CH3C(O)2CHC(O)O(a) → CH3C(O)2CHCO(a) + O(a) on the Rh(100) facet by harmonic transition-state theory on RPBE//rev-vdW-DF2 → log10(k1/s⁻¹), forward step, T = 200 °C 3.1, log10(k1/s⁻¹), forward step, T = 300 °C 4.9, log10(k1/s⁻¹), forward step, T = 400 °C 6.2, log10 of the reverse reaction rate per site in s⁻¹ at unit coverages and 300 °C 3.5